## Rh5Y2As2 (space group P4/mmm)
DFT (r2SCAN) results
remark: metallic, and in good metals electrons carry most of the heat
K/G: 2.27
longitudinal acoustic velocity: 5.10 km s⁻¹
S-wave velocity V_S: 2.69 km s⁻¹
average acoustic velocity: 3.00 km s⁻¹
θ_Debye: 347 K
amorphous limit of the lattice thermal conductivity: 0.88 W m⁻¹ K⁻¹

## ZnCaSrSbAs (space group Cmc2_1)
r²SCAN+rVV10 results
K/G: 1.68
longitudinal acoustic velocity: 4.19 km s⁻¹
S-wave velocity V_S: 2.41 km s⁻¹
average acoustic velocity: 2.68 km s⁻¹
θ_Debye: 265 K
amorphous limit of the lattice thermal conductivity: 0.55 W m⁻¹ K⁻¹

## Pd3HoS4 (space group Pm-3n)
DFT (r2SCAN) results
remark: metallic, and in good metals electrons carry most of the heat
K/G: 4.23
longitudinal acoustic velocity: 4.74 km s⁻¹
S-wave velocity V_S: 2.01 km s⁻¹
average acoustic velocity: 2.27 km s⁻¹
θ_Debye: 256 K
amorphous limit of the lattice thermal conductivity: 0.70 W m⁻¹ K⁻¹

## PtRhY2 (space group Amm2)
DFT (r2SCAN) results
remark: metallic, and in good metals electrons carry most of the heat
K/G: 3.26
longitudinal acoustic velocity: 4.05 km s⁻¹
S-wave velocity V_S: 1.89 km s⁻¹
average acoustic velocity: 2.13 km s⁻¹
θ_Debye: 228 K
amorphous limit of the lattice thermal conductivity: 0.56 W m⁻¹ K⁻¹